At the r2SCAN+U level, NaGe₂VO₆ (space group C2/c, No. 15) shows a Ge–O nearest-neighbor distance of 1.73 Å, a V–O nearest-neighbor distance of 1.94 Å and a Na–O nearest-neighbor distance of 2.40 Å.

According to r²SCAN, tetragonal YC2 (space group I4/mmm) has a shortest C–C distance of 1.29 Å and an Y–C nearest-neighbor distance of 2.45 Å.

At the r²SCAN level, Ca₂LaTaO₆ (space group Pc, No. 7) shows a Ta–O nearest-neighbor distance of 1.98 Å, a Ca–O nearest-neighbor distance of 2.26 Å and a La–O nearest-neighbor distance of 2.36 Å.

At the r²SCAN level, Mg3P2 (space group Ia-3) shows a Mg–P nearest-neighbor distance of 2.53 Å.